amorphous SiO2 with 4.1 OH per nm², reaction O-H* + WCl5 → O-WCl4* + HCl at a full inhibitor layer of (dimethylamino)trimethylsilane (bound by SiMe3(NMe2) + H* → SiC3H9* + C2H7N; 2.8 per nm²), less one molecule per cell,, 1.45 nm² cell, gas at 10 Pa by transition-state theory on r2SCAN+rVV10 (remark: not checked against measurements; one patch of a glass that a learned potential made; the slab has a lower form; with estimated vibrations) -> Arrhenius desorption energy E_des of the gaseous product, T = 400 °C 0.51 eV, log10 of the frequency factor for desorption of the gaseous product in s⁻¹ at 400 °C 15.6, 400 °C desorption rate constant of the gaseous product, as log10(k/s⁻¹) 11.7
initially bare Ru(0001), after adsorbing 15.9 F per nm², reaction F(g) → F(surface), 0.76 nm² cell by r2SCAN+rVV10 (remark: this method missed its lab check) -> average ΔE of reaction over the coverage range from zero to the present coverage -3.79 eV
Si–O bond cleavage in the borosilicate glass cluster model SiF3–OB(OH)3⁻ by aqueous HF2⁻, plus 3 explicit H2O, etchant conc. 1 M, proceeding associatively by LC-ωPBE-D3(BJ)/SMD//B3LYP-D4 (remark: this method missed its lab check; continuum solvation is poor at so high a charge) -> maximum Gibbs energy rise from the reactants or any minimum to a later transition state at 25 °C 41.3 kJ mol⁻¹, log10 of the pseudo-first-order Eyring rate constant per bond in s⁻¹ at 25 °C and 1 mol/L etchant 5.6
bare TiN(100) surface, H2O adsorbed on a full inhibitor layer of butanethiol (bound by BuSH → C4H9S* + ½ H2; 5.6 per nm²), at a gas pressure of 10 Pa, in a 1.78 nm² simulation cell by transition-state theory on rev-vdW-DF2//r2SCAN+rVV10 (remark: r2SCAN+rVV10 missed its lab check on layers' densities and losses; includes a rearrangement of the surface) -> base-10 logarithm of the equilibrium fractional coverage of the intact adsorbate at 250 °C, without reactions -7.1
gas-phase reaction InCl2(OtBu) → InCl2(OH) + Me2C=CH2 by transition-state theory on ωB97M-V//PBE0-D3(BJ) (remark: not checked against measurements) -> log10 k_uni (s⁻¹) in the high-pressure limit at 200 °C -11.9, log10 k_uni (s⁻¹) in the high-pressure limit at 300 °C -7.3, log10 k_uni (s⁻¹) in the high-pressure limit at 400 °C -4.1
a-InGaZnO (In:Ga:Zn = 1:1:2), Zn atom (neighbours O at 1.84, 1.91 and 2.01 Å; nearest metal Zn at 2.90 Å; 1.96 Å from the defect) at an O vacancy (charge +1; the missing O was bonded to 2 In and 2 Zn; nearest metals Zn at 2.0 Å, In at 2.1 Å, In at 2.3 Å, Zn at 2.4 Å and In at 3.2 Å) by LAK on r2SCAN geometries (remark: a learned potential made the glass; this form is never the stable one in HSE06) -> Ns↑ − Ns↓ in the atom's PAW sphere 0.004 electrons, np↑ − np↓ within the atomic PAW sphere 0.018 electrons, d-orbital spin population in the atom's PAW sphere 0.018 electrons
AlH(CH3)2 surface species on an Al3Ti(110) slab with aluminum termination by optB88-vdW//rev-vdW-DF2 (remark: the same calculation in rev-vdW-DF2 missed its lab check; some starts fell apart, so it may be short-lived) -> adsorbate binding energy (negative = attractive) -1.43 eV, formation energy, ΔE_form, using solid Al, CH4 gas and H2 gas as references 0.18 eV
gaseous IrCl, name: iridium monochloride by ωB97M-V//ωB97X-D3(BJ) (remark: not checked against measurements; includes a large, rough spin-orbit shift) -> vertical electron affinity 1.53 eV
8-formula-unit anatase TiO2 cell containing 1 Bi_Ti and 1 F_O, lowest in energy of the configurations sampled, Cm structure relaxed to zero stress, undistorted anatase axes a ≤ b by LDA (remark: not checked against measurements; functionals give different space groups) -> lattice constant a 3.746 angstrom, lattice constant b 3.767 angstrom, c lattice parameter 10.146 angstrom, formula-unit volume 35.79 Å^3, maximum absolute deviation of the lattice angles α, β, γ from 90° 0.5 degrees
monoclinic AlAu (P2_1/m), off-center substitutional Cl at the Au site, Au(2e) site, first neighbor Al at 2.61 Å, monoclinic β = 92° by PBEsol + defect scattering theory (remark: not checked against measurements) -> isotropic average of the dilute-limit defect resistivity per at.% 22.1 μΩ cm per at.%
freestanding ZrO2 membrane with (101) faces and 6 cation layers, derived from the tetragonal P42/nmc polymorph, Miller indices referred to a 3.6 × 3.6 × 5.2 Å cell, clean surfaces, 2 La substituting for Zr and 1 O vacancy per 45 Å² cell, dopants in the central layers by r2SCAN on r2SCAN+rVV10 geometries (remark: not checked against measurements; the doped film is only metastable) -> reaction energy for La doping that consumes hexagonal La2O3 and yields monoclinic ZrO2 0.112 eV per La, absolute change on doping in the vacuum-level difference between the two faces 0.49 eV
an O vacancy in amorphous Ga-Zn oxide (Ga:Zn = 1:2), 156-atom sample no. 6, Fermi level at the conduction band minimum, against ½O2 by r²SCAN (remark: a learned potential made the glass; not checked against measurements) -> site-minimum formation energy, charge +2 3.16 eV